Task: estimate the DFT (r2SCAN) result for an O vacancy with an extra NH near the interface between amorphous InGaZnO$_{4}$ and its amorphous SiO$_{2}$ overlayer (structural model 2) (distance from interface 1 into the amorphous InGaZnO$_{4}$: 0.5 Å) (remark: one site in one model; includes a wider rearrangement of the stack; a lower structure may be missing; the passivant doesn't stay bonded at the defect; not checked against measurements).
Answer: binding energy (positive if bound) relative to a free NH radical (charge +2 before and after) 1.90 eV